La2Si2O7 (Fd-3m) / MACE-MPA-0 (machine-learned potential) (remark: without LO-TO splitting) / highest zone-center phonon: 679 cm⁻¹
orthorhombic ZnAu2MgBa (#22), F222-ordered / DFT (PBEsol) / density of states within about 0.4 eV of the Fermi level: 0.471 states/eV per atom / energy relative to the I-4m2 order: 3.380 meV/atom